## Co7Cu3 (space group P3m1)
OFR2 results
DOS near E_F (about ±0.4 eV): 0.751 states/eV per atom
spin polarization P close to the Fermi level: -54.69 %
largest local magnetic moment (spin contribution): 1.674 μ_B

## La4YSn3 (space group I4/mcm), (101)-oriented surface, 11.1-Å-thick slab
HISS results
remark: doubtful: it includes the strain energy of another functional's geometry
surface energy: 0.90 J/m²

## Cs2TeI6 (space group Fm-3m), S substituting for I, 1 in 24
r²SCAN results
lattice constant a: 11.84 Å
avg. dopant–NN distance: 2.282 Å
relative change in mean atomic volume: -1.483 %

## PtSn2 (space group P2_1/c), (010)-oriented surface, 13.1-Å-thick slab
r²SCAN results
WF: 4.23 eV

## ordered Li0.5Na0.5PbCl3 (space group R3)
HSE06 results
ΔE_f: -1.49 eV atom⁻¹

## NaBaNb2O6 (space group P4/mmm)
PBEsol results
DOS near E_F (about ±0.4 eV): 0.172 states/eV per atom

## ScZn2Ge (space group P4/mmm), neutral missing scandium atom, supercell of 32 atoms
LDA results
DOS near E_F (about ±0.4 eV): 0.337 states/eV per atom

## Sc2Pd2Pb (space group P4/mbm)
r²SCAN results
DOS near E_F (about ±0.4 eV): 0.526 states/eV per atom

## ordered Cd0.5Zn0.5O (space group Cmc2_1)
HSE06 results
ΔE_f: -1.23 eV atom⁻¹

## ordered Zr0.5Ti0.5Fe (space group P4/mmm), neutral missing zirconium atom, supercell of 32 atoms
HSE06 results
remark: doubtful: the average over energy may be far from the value at the Fermi level itself, and can even change the other way
DOS near E_F (about ±0.4 eV): 0.261 states/eV per atom

## MgNbGa2 (space group P4/mmm), neutral missing niobium atom, supercell of 32 atoms
PBEsol results
DOS near E_F (about ±0.4 eV): 0.418 states/eV per atom

## Mg3Ni5O8 (space group R-3m), palladium on the nickel site (site 1 of 3), site fraction 1/10
r²SCAN results
remark: not the ground state
net spin magnetization integrated over the cell: 16 μ_B
largest local magnetic moment (spin contribution): 1.681 μ_B